Computed values

When NH₃ on Ir(111) with one fcc-hollow O per four surface Ir atoms in a (2×2) arrangement (molecular adsorption, coverage 0.98 nm⁻²) is calculated with r2SCAN+rVV10 (remark: not checked against measurements), the adsorption energy (negative if bound) is -1.74 eV.
We ran r2SCAN-D4//ωB97X-D3(BJ) on the product adduct of the vapor-phase abstraction step VCl₄ + H → VCl₃ + HCl (total spin 1) (remark: not checked against measurements) and found that its enthalpy at 298 K relative to the separated reactants is -158.1 kJ/mol.
We ran r2SCAN+rVV10 on one Ne atom in amorphous SiOCN containing 11 atomic percent hydrogen (modeled as Si₄₀O₄₀N₁₈C₁₀H₁₄) (bottleneck geometry for a single cell: centre to nearest atom of the empty glass 1.73 Å, ring composition 7 Si, 2 N and 5 O, shortest guest–glass separation Ne···O 2.31 Å) (remark: not checked against measurements; the glass is a bond-switching model) and found that its barrier to permeation (highest point of the easiest path through the glass, relative to the free gas) is 1.00 eV, its barrier to diffusion (highest point of the easiest path through the glass, relative to the lowest site) is 1.15 eV and its zero-point correction to the barrier to permeation is 0.04 eV.
We ran RPBE//rev-vdW-DF2 on cyclo-CH₂CH₂CH₂CH₂CH₂CH₂_ads at the Rh(211) surface (remark: the same calculation in rev-vdW-DF2 missed its lab check) and found that its adsorption energy (negative if bound) is 0.36 eV and its formation energy (against CH4(g) and H2(g)) is 5.07 eV.
We ran DFT-r2SCAN on an O atom (bonded to 3 Al at 1.78 to 1.91 Å; 5.0 Å into the amorphous Al2O3 from the electrode's outer plane) in a stack of a-Al₂O₃ with Ru(0001) top and bottom electrodes (remark: one small model of the interface; the stack has a lower, rebuilt form) and found that its Bader charge of O (ground state) is -1.72 e and its gain of electrons on the atom with a core hole (in the bands within about 1 eV of the Fermi level) is 0.00.
We ran RPBE//r2SCAN+rVV10 on the reaction InCl* + F* + HCl(g) → InCl2* + HF(g) at a top In atom (originally bonded to 3 O and 3 F) on fluorinated bixbyite In2O3(111), with 3.4 F per nm² (1.78 nm² cell) (remark: not checked against measurements; a state may be metastable) and found that its reaction energy of the ligand's uptake is -0.11 eV.
When the reaction HI* + O* → OH* + I* on Al-terminated θ-CuAl2(001) is calculated with optB88-vdW//rev-vdW-DF2 (remark: the same calculation in rev-vdW-DF2 missed its lab check), the activation barrier from the separately adsorbed reactants is 0.13 eV.
We ran transition-state theory on r2SCAN+rVV10 on the reaction HfCpCl3 → Hf(C5H5)Cl2* + Cl* (HfCpCl3 = trichloro(cyclopentadienyl)hafnium) at a full inhibitor layer of aniline (bound by aniline → C6H6N* + ½ H2; 2.0 per nm²) on bare (110) face of tungsten (A = 1.48 nm², P = 10 Pa) (remark: not checked against measurements; from a constrained structure, not a true saddle; the product can fall back, so it assumes a further step that takes 1 s; with estimated vibrations) and found that its log10 of the net rate per site in s⁻¹, ignoring competing reactions (150 °C) is -1.5, its log10 of the net rate per site in s⁻¹, ignoring competing reactions (250 °C) is -4.1 and its log10 of the net rate per site in s⁻¹, ignoring competing reactions (350 °C) is -5.8.
We ran r2SCAN+rVV10 on a surface In atom (bonded to 3 O, and to C of the adsorbate; 0.5 Å below the adsorbate-free surface's top heavy atom) beside reacted ZnMe2 (split into CH3Zn (on O) and CH3 (on In)) on bare a-InGaZnO₄ (θ = 0.86 nm⁻²) (remark: one small patch, and a learned potential made the glass; other products may be lower) and found that its shortest bond length In-O is 2.07 Å, its longest bond length In-O is 2.12 Å and its bond length In-C (to the adsorbate) is 2.14 Å.
We ran r2SCAN with semicore states on an O atom (bonded to 3 In and 1 Ga at 2.05 to 2.55 Å) in amorphous phase of In-Ga-Zn-O with 3:1:1 cation stoichiometry (quenched, defect-free, sample ID 2) (remark: such values missed their lab check; a learned potential made the glass) and found that its quadrupole coupling C_Q of ¹⁷O is -1.42 MHz.
When an inhibitor layer of CF3COOH (bound by CF3COOH → C2OF3* + O* + ½ H2) on bare Mo(110) (1.54 nm² cell) is calculated with r2SCAN+rVV10 (remark: this method missed its lab check on layers' densities and losses; the first product reacted further), the reaction energy per added molecule (from 0 to 0.7 per nm²) is -4.38 eV, the reaction energy per added molecule (from 0.7 to 1.3 per nm²) is -4.52 eV, the reaction energy per added molecule (from 1.3 to 2 per nm²) is -4.25 eV, the reaction energy per added molecule (from 2 to 2.6 per nm²) is -3.49 eV, the reaction energy per added molecule (from 2.6 to 3.3 per nm²) is -3.81 eV and the reaction energy per added molecule (from 3.3 to 3.9 per nm²) is -2.77 eV.
When a H interstitial (Hᵢ) in 4H-SiC (total magnetic moment 1 μB for q = 0 and 0 μB for q = -1, metastable configuration at q = -1) is calculated with DD-r2SCAN (remark: one charge is never the lowest (negative U); such values missed their lab check), the relaxation energy (charge 0, from the geometry of charge -1) is 0.65 eV, the Huang Rhys factor (charge 0, from the geometry of charge -1) is 9.8, the effective phonon energy (charge 0, along the 0/-1 configuration coordinate) is 62 meV, the relaxation energy (charge -1, from the geometry of charge 0) is 0.73 eV, the Huang Rhys factor (charge -1, from the geometry of charge 0) is 10 and the effective phonon energy (charge -1, along the 0/-1 configuration coordinate) is 69 meV.
We ran HSE06 ΔSCF on r2SCAN+rVV10 geometries on an I atom (bonded to Si, and to Si of the surface) of intact adsorbed SiI4 on pristine p(2×2)-reconstructed Si(100) with buckled dimers (θ = 0.85 nm⁻²) (remark: not checked against measurements; at best metastable, as a reacted form is lower) and found that its core-level I 3d5/2 binding-energy shift (relative to I bonded to Si in gaseous SiI4) is -0.82 eV.
When an M-phase (P21/c) HfO₂ (001) film with 6 layers of metal ions and vacuum on both sides (pristine surfaces, ε_biaxial = -3%) is calculated with one-shot HSE06 on r2SCAN+rVV10 orbitals and geometries (remark: not checked against measurements), the surface energy (mean of both faces, relative to the equally strained crystal) is 1.46 J/m², the energy relative to the bulk monoclinic (P21/c) phase without strain is 464.9 meV per cation and the energy of the equally strained crystal that it was cut from relative to the bulk monoclinic (P21/c) phase without strain is 88.6 meV per cation.
We ran RPBE on Mn solute atom at the [001] symmetric tilt Σ5 (210) grain boundary in face-centred cubic Cu (A = 0.86 nm² per solute) (remark: only its sign in r2SCAN was checked against measurements) and found that its Rice-Wang change in the work of separation per solute atom (negative if embrittling) (solute at its most stable site on either fracture surface) is 0.29 eV.
We ran DFT-r2SCAN on 4H-SiC (P63mc) with Sn on 2.78% of the C sites (1.3×10²¹ cm⁻³) (periodic array of neutral dopants, site beside 4 Si (hexagonal), at the undoped r2SCAN lattice, site symmetry 3m, no spin-orbit coupling) (remark: not checked against measurements; another form is close in energy, and other methods may prefer it) and found that its band velocity relative to the undoped band's (corrected for the array's band folding, conduction band, at the level that one electron per dopant would reach) is 0.99, its spectral weight kept by the unfolded band (conduction band, at the level that one electron per dopant would reach) is 83 %, its share of the band on Sn (conduction band, at the level that one electron per dopant would reach) is 4.5 % and its share of the band on the replaced atom before doping (conduction band, at the level that one electron per dopant would reach) is 0.7 %.
We ran HISS + transition-state theory with a kT/h prefactor on an O vacancy near the interface of amorphous Al2O3 on amorphous InGaZn4O7 (1.4 Å into the amorphous InGaZn4O7 from interface 2, total charge +1, reaction: H in the O vacancy → the vacancy + H on a nearby anion) (remark: one path at one site in one model; the products have a lower arrangement; not checked against measurements) and found that its log10 of the zero-point-corrected reverse rate per second (at 125 °C) is 3.7 and its log10 of the zero-point-corrected reverse rate per second (at 400 °C) is 7.7.
We ran LAK on r2SCAN geometries on a Zn atom (bonded to 5 O; to 4 O without the defect; 3.86 Å from the defect) at an O vacancy holding one H (charge -1; as H on metal; the missing O was bonded to 2 Ga and 2 Zn; nearest metals Ga at 1.8 Å, Ga at 2.2 Å, Zn at 2.4 Å, Zn at 2.6 Å and Zn at 2.9 Å) in amorphous phase of In-Ga-Zn-O with 1:3:6 cation stoichiometry (remark: such values missed their lab check; a learned potential made the glass; metals trap two of the electrons, and in HSE06 such forms are almost never as stable as charge +1) and found that its quadrupole coupling C_Q of ⁶⁷Zn is 19.3 MHz.
We ran DFT-PBEsol on Mn4 cluster adsorbed on the bare (100) surface of distorted cubic TaN (lowest in energy among the heaped or upright isomers) (remark: a soft, vacancy-free slab, unlike the real crystal) and found that its shortest Mn-Mn distance within the cluster is 2.28 Å, its shortest distance to a surface N atom is 1.84 Å, its net Bader charge on the cluster is 0.13 e, its net Hirshfeld spin moment on the cluster is 3.5 μB and its adhesion energy against the free cluster frozen in this shape (positive if bound) is 7.35 eV.
When dissociative electron ionisation of an isolated MoCl₄(NH₂) molecule into MoCl₃(NH₂)⁺, atomic chlorine and 2 outgoing electrons is calculated with CCSD(T)//ωB97X-D3(BJ) (remark: not checked against measurements; some of this molecule's thresholds have a large triples correction), the thermochemical threshold energy at 0 K is 10.48 eV.
When layered hexagonal phase of Ga₀.₇₅Sc₀.₂₅N with a lanthanum cation fraction of 16.7%, constrained to stay flat (stress-free, Ga₂₈Sc₁₂La₈N₄₈ SQS supercell, one configuration) is calculated with r2SCAN+rVV10, the effective coordination number of Ga is 3.6, the mean bond length of Ga is 1.988 Å, the effective coordination number of La is 4.5, the mean bond length of La is 2.371 Å, the effective coordination number of Sc is 4.4 and the mean bond length of Sc is 2.134 Å.
When a vacancy–O defect pair (V_Ge–Oᵢ) in diamond-cubic Ge (Fd3̄m) (at the measured lattice, charge -1, spin 1/2, about Cs symmetry, nucleus: Ge with 3 Ge at 2.46 to 2.55 Å, with the most spin) is calculated with PBEsol on HSE06 geometries (remark: probably depends on the cell's size; sensitive to the k-mesh; the isotropic part lacks core polarization), the isotropic ⁷³Ge hyperfine coupling a is -131 MHz and the axial ⁷³Ge hyperfine coupling b (A∥ = a + 2b) is -4.64 MHz.
When an Al self-interstitial (Alᵢ) in Al₂Au (Fm3̄m) is calculated with r2SCAN + dilute-defect thermodynamics (remark: not checked against measurements), the effective formation energy at low temperature (stoichiometric crystal) is 1.47 eV.
When gaseous AsF2Cl (name: chlorodifluoroarsine) is calculated with ωB97X-D3(BJ), the harmonic wavenumber (mode 1 of 6 in ascending order) is 204 cm-1, the harmonic wavenumber (mode 2 of 6 in ascending order) is 238 cm-1, the harmonic wavenumber (mode 3 of 6 in ascending order) is 301 cm-1, the harmonic wavenumber (mode 4 of 6 in ascending order) is 438 cm-1, the harmonic wavenumber (mode 5 of 6 in ascending order) is 699 cm-1 and the harmonic wavenumber (mode 6 of 6 in ascending order) is 726 cm-1.
We ran ωB97M-V//ωB97X-D3(BJ) on the O-loss channel forming RuO₂F₂⁻ in DEA to gaseous RuO₃F₂ (remark: not checked against measurements; unsure, as CCSD(T) disagrees; spin-contaminated) and found that its thermochemical threshold energy at 0 K is -2.12 eV.
We ran HSE06-D3(BJ)//r2SCAN+rVV10 on the reaction Cd* + 2 F* + CH4(g) → Cd vacancy + CdF(CH3)(g) + HF(g) at a top Cd atom (originally bonded to 7 F) on CdF2(111) (1.50 nm² cell) (remark: r2SCAN+rVV10 missed its lab check on which materials etch) and found that its overall reaction energy per atom removed is 4.57 eV.
We ran r2SCAN+rVV10 on the anatase polymorph of TiO₂ with 2 In and 1 Mo incorporated substitutionally at Ti sites for every 8 formula units (lowest in energy of the arrangements tried, cell shape and volume relaxed) (remark: this method missed its lab check; these methods wrongly put other TiO2 phases below rutile) and found that its energy relative to the rutile phase is 72.5 meV per formula unit.
We ran r2SCAN+rVV10 on a shorted thin-film capacitor of wurtzite-structured Al₀.₆₇Sc₀.₃₃N(0001) with Ti-terminated TiN(111) as top and bottom electrodes (8 cation layers thick, ordered alloy with zigzag minority-cation chains, rocksalt TiN strained to match the film, abrupt interfaces, single domain, layers numbered from the interface the polarization points away from) (remark: not checked against measurements; the electrode is strained by up to 5.6%) and found that its out-of-plane polar cation-anion offset in cation plane 1 is 0.63 Å, its out-of-plane polar cation-anion offset in cation plane 2 is 0.53 Å, its out-of-plane polar cation-anion offset in cation plane 3 is 0.53 Å, its out-of-plane polar cation-anion offset in cation plane 4 is 0.54 Å, its out-of-plane polar cation-anion offset in cation plane 5 is 0.54 Å and its out-of-plane polar cation-anion offset in cation plane 6 is 0.54 Å.
When the reaction Si-Si + H2O → Si-OH + H-Si of one molecule with one Si-Si bond in hydrogenated amorphous silicon carbide (a-SiC:H, 42 at.% H, Si₄₀C₄₄H₆₀ cell) (at one 2.4 Å bond picked as typical, with the attacked Si bonded to 1 H, 1 C and 2 Si, and the leaving Si to 3 C and 1 Si at angles of 89°, 111° and 119° to the bond, with the molecule beside it, before it reacts) is calculated with r2SCAN+rVV10 (remark: the glass is a bond-switching model), the Bader charge of the attacked Si is 1.04 e, the Bader charge of the leaving Si is 2.19 e, the Bader charge of the molecule's O is -1.26 e and the Bader charge of the transferred H is 0.60 e.
When the transition structure for formation of In(CH₃)₂I and SiH₂ICH₃ via gas-phase ligand exchange of In(CH₃)₃ with SiH₂I₂ (on the singlet potential energy surface) is calculated with ωB97X-D3(BJ), the magnitude of the imaginary frequency is 152 cm-1 and the total Hirshfeld charge on the first reactant's atoms is 0.14 e.
When an O atom (bonded to 2 In and 2 Zn; 2.68 Å from the defect) at an O vacancy (charge +2; the missing O was bonded to 2 In, 1 Ga and 1 Zn; nearest metals In at 2.0 Å, Zn at 2.3 Å, Ga at 2.3 Å, In at 2.7 Å and In at 3.4 Å) in amorphous phase of In-Ga-Zn-O with 4:2:3 cation stoichiometry is calculated with LAK on r2SCAN geometries (remark: such values missed their lab check; a learned potential made the glass; the structure isn't a minimum in HSE06), the quadrupole coupling C_Q of ¹⁷O is 2.87 MHz.
We ran DFT-PBEsol on lead-doped Hf₀.₅Zr₀.₅O₂ in the polar Pca2_1 phase, Pb on 9.38% of cation sites with compensating V_O on 4.69% of O sites (σ = 0, Zr₁₅Hf₁₄Pb₃O₆₁ SQS (one configuration), monodomain, direction 1 = longest axis, direction 3 = +P defined from the fluorite structure) (remark: not checked against measurements) and found that its piezoelectric constant e33 is -1.69 C/m², its piezoelectric constant e31 is -1.65 C/m², its piezoelectric constant e32 is -2.32 C/m², its piezoelectric constant e15 is -0.28 C/m² and its piezoelectric constant e24 is 0.61 C/m².